DFT results

Task: estimate the ωB97M-V/C-PCM//B3LYP-D4 result for the aqueous cleavage of the Si-Ge bond of Si(OH)-Ge at a corner of a ten-atom cage cut from silicon and capped with H, as on a (111) face, with Si elsewhere (a cluster model of SiGe) by OH⁻ (direct reaction in 1 M etchant without forming an adduct, 3 extra explicit solvent waters) (remark: this method missed its lab check; ωB97M-V's barriers for Ge and SiGe are far above those from measured etch rates).
Answer: Gibbs free energy barrier at 25 °C (largest rise from the reactants or any preceding minimum) 55.4 kJ mol⁻¹ and log10 k (Eyring, per bond, k in s⁻¹, 25 °C, 1 M etchant) 3.1

Task: estimate the RPBE result for N diffusion in bulk hcp Ti (remark: the same calculation in r2SCAN missed its lab check).
Answer: E_mig (interstitial N) 2.30 eV

Task: estimate the rev-vdW-DF2 result for COOH on Cp-precovered Ir(111) (1.9 Cp/nm²) (1.61 nm² of surface per periodic cell) (remark: the layer has a lower arrangement that the search missed).
Answer: minimum adsorbate–surface O–Ir distance 2.23 angstrom, minimum adsorbate–surface C–Ir distance 1.98 angstrom, longest O–C bond in the adsorbed species 1.35 angstrom and oxygen–hydrogen bond length in the adsorbate 0.98 angstrom

Q: What does ωB97X-D3(BJ) give for the initial complex formed between Mo(NH2)Cl3 and NH3 in the gas phase before protolytic cleavage to Mo(NH2)2Cl2 and HCl (spin multiplicity 3)?
A: The d(H–Cl) for the bond formed by the reaction is 3.06 angstrom and the MBO(H–Cl) for the bond formed during the reaction is 0.00.

Q: What does collision-limit rate theory on PW6B95-D3(BJ)//ωB97X-D3(BJ) give for the homogeneous gas-phase protolytic reaction between RuHCl(CO)3 and H2 producing RuH2(CO)3 and HCl (remark: the same calculation in ωB97M-V missed its lab check on rates; no saddle was found, and the real rate may be far lower)?
A: The log10 of the upper-bound bimolecular rate constant in cm³/(molecule·s) at 100 °C (high-pressure limit) is -19.8, the log10 of the upper-bound bimolecular rate constant in cm³/(molecule·s) at 200 °C (high-pressure limit) is -17.3, the log10 of the upper-bound bimolecular rate constant in cm³/(molecule·s) at 300 °C (high-pressure limit) is -15.6 and the log10 of the upper-bound bimolecular rate constant in cm³/(molecule·s) at 400 °C (high-pressure limit) is -14.4.

Task: estimate the ωB97M-V/C-PCM//B3LYP-D4 result for the neutral aqueous hydrolysis of Si(OH)3-F at the Si–F bond (in neat water with 2 additional explicit waters, associative route) (remark: this method missed its lab check; in ωB97M-V/SMD it lies below a neighboring minimum, so is no barrier from that side).
Answer: free energy at 25 °C of the second activated complex (2 hydrogen transfers) relative to the sum of the individual reactant free energies 71.2 kJ mol⁻¹

Task: estimate the DFT-PBEsol result for diffusion of the pair of substitutional Ru and a vacancy on Al sites along the Σ5 (310)[001] symmetric tilt grain boundary in CsCl-type RhAl (remark: not checked against measurements; a path might leave an antisite behind; not relaxed in its magnetic state; a lower path may exist).
Answer: lowest-direction migration energy relative to bulk -2.74 eV and migration barrier in the easiest direction minus the bulk's, plus the segregation energy -4.11 eV

Task: estimate the rev-vdW-DF2 result for SiHI2* on Co/Si-terminated CoSi(100) precovered with 20.5 Co*/nm² (1.17 nm² of surface per periodic cell) (remark: an adsorbed state may be short-lived).
Answer: minimum adsorbate–surface Si–Co distance 2.20 angstrom, minimum adsorbate–surface H–Co distance 1.58 angstrom, minimum adsorbate–surface I–Co distance 2.53 angstrom, longest I–Si bond in the adsorbed species 2.67 angstrom and silicon–hydrogen bond length in the adsorbate 1.77 angstrom